## nickel gallium antimonide NiGaSb (No. 166)
r²SCAN results
cell volume per atom: 17.9 Å³/atom

## NaLiZrF6 (P312)
r2SCAN+D3(BJ) results
cell volume per atom: 12.2 Å³/atom

## SrS2 (I4/mcm)
PET-OMAD-S (machine-learned potential) results
cell volume per atom: 23.0 Å³/atom

## In$_2$Al$_2$NP$_3$ (No. 38)
r²SCAN results
cell volume per atom: 20.0 Å³/atom

## scandium indium nitride ScInN$_2$ (No. 160), under biaxial strain of -1.5% in the (0001) plane
r²SCAN results
cell volume per atom: 14.8 Å³/atom

## Lu-Sc-In compound LuScIn$_2$ (No. 123)
GAM results
cell volume per atom: 24.7 Å³/atom

## Ga$_3$AlAs$_3$Sb (No. 160)
PET-MAD-S 1.6 (machine-learned potential) results
cell volume per atom: 24.3 Å³/atom

## Zr6InSi (Pm-3)
GGA-PBEsol results
cell volume per atom: 20.5 Å³/atom